First-principles data

formula; system; functional; remark; result
bare TiN(100); "reaction ZrCp(NMe2)3 → C11H22N3Zr* + H* (by C-H scission, with the H going to the surface's N; ZrCp(NMe2)3 = (cyclopentadienyl)tris(dimethylamido)zirconium), 1.16 nm² cell, gas at 10 Pa"; transition-state theory on optB88-vdW//r²SCAN+rVV10; "r2SCAN+rVV10 missed its lab check on sticking probabilities; crowded by its periodic images; with estimated vibrations"; log10 of the surface reaction rate constant relative to the adsorbed state, k in s⁻¹, T = 250 °C 0.0
amorphous HfO2 surface bearing 6.7 OH groups per nm²; "reaction O-H* + HfCp(OMe)3 → O-Hf(C5H5)(OMe)2* + MeOH (HfCp(OMe)3 = (cyclopentadienyl)trimethoxohafnium) at a full inhibitor layer of aniline (bound by aniline + OH* → C6H6N* + H2O; 4.2 per nm²), less one molecule per cell,, A = 1.19 nm², P = 10 Pa"; transition-state theory on HSE06-D3(BJ)//r²SCAN+rVV10; "not checked against measurements; from a constrained structure, not a true saddle; one patch of a glass that a learned potential made; the top may be a constrained point on the way into the layer; with estimated vibrations"; "log10 of the net rate per site in s⁻¹ at 150 °C, ignoring competing reactions 0.4; log10 of the net rate per site in s⁻¹ at 250 °C, ignoring competing reactions -1.5; log10 of the net rate per site in s⁻¹ at 350 °C, ignoring competing reactions -2.8"
clean W(110); "reaction [C11H26NSi]* + HfCp(NMe2)3 → NMe2* + [C11H26NSi]Hf(C5H5)(NMe2)2* (HfCp(NMe2)3 = (cyclopentadienyl)tris(dimethylamido)hafnium) at a full inhibitor layer of (dimethylamino)dimethyl(octyl)silane (bound by SiMe2(nOct)(NMe2) → SiC11H26N* + CH3*; 1.3 per nm²), A = 1.48 nm², P = 10 Pa"; transition-state theory on optB88-vdW//r²SCAN+rVV10; "not checked against measurements; from a constrained structure, not a true saddle; with estimated vibrations"; log10 of the surface reaction rate constant relative to the adsorbed state, k in s⁻¹, T = 250 °C -36.4
clean Cu(111); "tricarbonyl(trimethylenemethane)ruthenium adsorbed on a full inhibitor layer of butyl(dimethylamino)dimethylsilane (bound by SiMe2(nBu)(NMe2) → SiC8H20N* + ½ H2; 1.3 per nm²), less one molecule per cell,, slab cell with a surface area of 1.48 nm²"; r²SCAN+rVV10; -; "closest C···Cu contact, C of the molecule to Cu of the surface 2.11 Å; Ru height of the precursor above the pristine layer's top heavy atom -2.2 Å; sum of the Bader net atomic charges over the adsorbed molecule -0.73 e"
amorphous SiO2 with 4.1 OH per nm²; "reaction [C4H9O3P]H* + Hf(MeCp)2Me(OMe) → [C4H9O3P]Hf(MeCp)2(OMe)* + CH4 (Hf(MeCp)2Me(OMe) = methoxo(methyl)bis(methylcyclopentadienyl)hafnium) at a full inhibitor layer of butylphosphonic acid (bound by BuPO3H2 + OH* → PC4H10O3* + H2O; 3.4 per nm²), 1.45 nm² cell, gas at 10 Pa"; transition-state theory on HSE06-D3(BJ)//r²SCAN+rVV10; "not checked against measurements; a spectator ligand has slipped on or left its metal; from a constrained structure, not a true saddle; one patch of a glass that a learned potential made; the separated products may be too high; the slab has a lower form; the top may be a constrained point on the way into the layer; with estimated vibrations"; "log10 of the net rate per site in s⁻¹ at 150 °C, ignoring competing reactions -11.3; log10 of the net rate per site in s⁻¹ at 250 °C, ignoring competing reactions -9.7; log10 of the net rate per site in s⁻¹ at 350 °C, ignoring competing reactions -8.6"
amorphous Al2O3 with 7.2 OH per nm²; "reaction O-[C3H9Si]* + ZnEt2 → O-ZnEt* + [C3H9Si]Et (ZnEt2 = diethylzinc) at a full inhibitor layer of (dimethylamino)trimethylsilane (bound by SiMe3(NMe2) + H* → SiC3H9* + C2H7N; 2.7 per nm²), 1.11 nm² cell"; r²SCAN+rVV10; "not checked against measurements; one patch of a glass that a learned potential made; the slab has a lower form"; "TS energy relative to separated reactants 1.18 eV; Ea from the adsorbed state 1.92 eV; reaction energy with the products still adsorbed, referenced to the separated reactants -0.26 eV; reaction energy from the separated reactants to the separated products 0.38 eV"
clean Ru(0001); "reaction Hf(NMe2)4 → C8H23HfN4* + H* (by C-H scission; Hf(NMe2)4 = tetrakis(dimethylamido)hafnium) at a full inhibitor layer of butyltrihydroxysilane (bound by Si(nBu)(OH)3 → SiC4H11O3* + ½ H2; 5.1 per nm²), A = 1.57 nm², P = 10 Pa"; transition-state theory on rev-vdW-DF2//r²SCAN+rVV10; "not checked against measurements; from a constrained structure, not a true saddle; the final products' energy is unknown; with estimated vibrations"; "log10 of the net rate per site in s⁻¹ at 150 °C, ignoring competing reactions -84.0; log10 of the net rate per site in s⁻¹ at 250 °C, ignoring competing reactions -69.2; log10 of the net rate per site in s⁻¹ at 350 °C, ignoring competing reactions -59.2"
clean Mo(110); "reaction Mo(CO)6 → Mo(CO)5* + CO* at a full inhibitor layer of ethanethiol (bound by EtSH → C2H5S* + ½ H2; 5.9 per nm²), less one molecule per cell,, A = 1.54 nm², P = 10 Pa"; transition-state theory on rev-vdW-DF2//r²SCAN+rVV10; "not checked against measurements; from a constrained structure, not a true saddle; the inhibitors move aside, over an unknown barrier; the top may be a constrained point on the way into the layer; with estimated vibrations"; log10 of the surface reaction rate constant relative to the adsorbed state, k in s⁻¹, T = 250 °C -2.3
a-TiO2 with 4.1 OH nm⁻², bearing O-Ru(C5H5)(CO)2* from O-H* + CpRu(CO)2Et → O-Ru(C5H5)(CO)2* + C2H6; H2 adsorbed, A = 1.46 nm², P = 10 Pa; transition-state theory on r²SCAN+rVV10; "not checked against measurements; one patch of a glass that a learned potential made"; log10 of the fractional coverage of physisorbed or chemisorbed intact molecules in equilibrium with the gas at 250 °C, not counting reactions -8.0
bare cubic TaN(100), distorted; "reaction HfCp(OMe)3 → C8H13HfO3* + H* (by C-H scission, with the H going to the surface's N; HfCp(OMe)3 = (cyclopentadienyl)trimethoxohafnium), 1.54 nm² cell"; r²SCAN+rVV10; the ideal slab's distortion is peculiar to this cell; "dTS(H–N) of the bond formed in the reaction 1.28 Å; dTS(C–H) of the bond cleaved in the reaction 1.53 Å; lower bound on the imaginary frequency along the reaction coordinate at the transition state 1406 1/cm"
clean (100)-oriented TiC surface; reaction Hf(NEtMe)4 → Hf(NEtMe)3* + NEtMe* (Hf(NEtMe)4 = tetrakis(ethylmethylamido)hafnium), slab cell with a surface area of 1.21 nm²; r²SCAN+rVV10; not checked against measurements; reaction energy with the products still adsorbed, referenced to the separated reactants -2.08 eV